Crystal  Space group  Method  Polycrystalline longitudinal sound velocity [km s⁻¹]  Shear-wave speed in the polycrystal [km s⁻¹]  ΘD (elastic) [K]
monoclinic Zr6GeTa2O18  C2/c  r2SCAN, from the elastic constants  6.49  3.48  501
CsInB2N2  P-6m2  r2SCAN+rVV10, from the elastic constants  4.66  2.66  106
hexagonal AsF5  P63/mmc  rev-vdW-DF2, from the elastic constants  2.22  1.19  154
PbCu16Be7Ge7SiTe32  P1  r2SCAN, from the elastic constants  3.93  2.17  242